c-boron nitride, Be_B-V_N associate, charge 0, atom: N with 3 B at 1.52 to 1.54 Å and 1 Be at 1.63 Å, 1.6 Å from the defect
functional: r2SCAN ΔSCF
remark: such values missed their lab check
N 1s core-level shift relative to the perfect crystal: -0.95 eV
initial-state contribution to the N 1s core-level shift relative to the perfect crystal: -1.04 eV
final-state relaxation contribution to the N 1s BE shift from the perfect-lattice value: 0.09 eV

NH2O⁻-induced Si–C bond scission in Si(OH)F2–CH3 (low-k OSG cluster model) in aqueous solution, microsolvated by 3 extra waters, 1 mol/L etchant, associative route
functional: ωB97M-V/SMD//B3LYP-D4
remark: this method missed its lab check
gas-phase electronic contribution to the activation free energy at 25 °C: 169.1 kJ mol⁻¹
continuum solvation term of the activation Gibbs energy ΔG‡ at 25 °C: -38.9 kJ mol⁻¹
zero-point correction to the Gibbs free energy barrier at 25 °C: -12.2 kJ mol⁻¹
thermal enthalpy correction to ΔG‡ (excluding ZPE) at 25 °C: -2.9 kJ mol⁻¹
entropic contribution (−TΔS‡) to the Gibbs free energy of activation at 25 °C: 8.9 kJ mol⁻¹

wurtzite aluminum nitride, Sc_Al-V_Al associate, charge 0, spin 3/2, about Cs symmetry, nucleus: Al with 4 N at 1.87 to 1.89 Å, 1.87 Å from the atom with the most spin, mean of 2 alike, the lower in isotropic coupling's size of 2 such
functional: HSE06
remark: the isotropic part lacks core polarization
isotropic hyperfine parameter a for ²⁷Al: -8.78 MHz
²⁷Al anisotropic hyperfine constant b (A∥ = a + 2b): 0.38 MHz

Pt on Cu's site in amorphous Cu50Zr50, mean over sites
functional: r²SCAN
remark: this method missed its lab check; a learned potential made the glass; some hops end in hardly any well; sites were chosen for an easy hop of the host's atom
ΔEa vs Cu self-diffusion, vacancy hop (barrier difference − binding): 0.01 eV

chlorine-passivated Si(100)-2×1 surface with a single Cl on every dimer atom, F atom (in F5Ta; bonded to Ta; F-Ta 1.83 Å) of reacted TaF5 (turned into ClF5Ta (with Cl from the slab, on Si)), adsorbate coverage of 0.85 per nm²
functional: r2SCAN ΔSCF on r2SCAN+rVV10 geometries
remark: not checked against measurements; other products may be lower
ΔBE F 1s vs. gaseous TaF5 reference averaged over 5 F atoms bonded to Ta: -1.21 eV
initial-state contribution to the F 1s core-level shift relative to F bonded to Ta in gaseous TaF5, a mean over 5 such atoms: 0.22 eV
final-state effect on the F 1s BE shift, referenced to F bonded to Ta in the gas-phase TaF5 molecule (average of 5 such atoms): -1.43 eV

V2N (space group P-31m), Fe migration by the interstitial mechanism
functional: r²SCAN
remark: not checked against measurements
barrier to migration parallel to the (001) plane: 1.64 eV
migration barrier in all three dimensions: 2.05 eV
formation energy of the highest transition state for Fe migration, referenced to bulk Fe: 5.57 eV

W substituting for Si at the Σ9 (221)[1-10] symmetric tilt grain boundary in fluorite CoSi2, 2.36 solute atoms per nm²
functional: LAK + Landauer transport
remark: the same calculation in r2SCAN missed its lab check on pure metals' clean boundaries; the solute changed the boundary's structure; may not be converged
excess specific resistance relative to the clean boundary: 0.98 fΩ m²
RA: 3.03 fΩ m²
mean electron reflectance: 71.0 %
Landauer conductance per unit area: 0.2340 ×10¹⁵ S/m²

α-cristobalite SiO2(101) at a hydroxyl coverage of 4.9 nm⁻² (one OH per silanol Si), reaction O-Si(SiCl3)Cl2* + H2O2 → O-Si(SiCl3)Cl(OOH)* + HCl (co-reactant's ligand exchange; following O-H* + Si2Cl6 → O-Si(SiCl3)Cl2* + HCl; the grafted Si is bonded to one O of the surface; SiCl3 = trichlorosilyl), A_cell = 1.63 nm²
functional: HSE06-D3(BJ)//r2SCAN+rVV10
remark: not checked against measurements
reactant adsorption energy (negative if bound): -0.60 eV
ΔE_rxn (separated reactants → separated products): 0.03 eV
E_rxn at the preferred site among those considered (non-interacting reactants to non-interacting products): -0.14 eV
reaction energy ΔEr before product desorption, referenced to the separated reactants: -0.36 eV
gaseous product desorption energy: 0.40 eV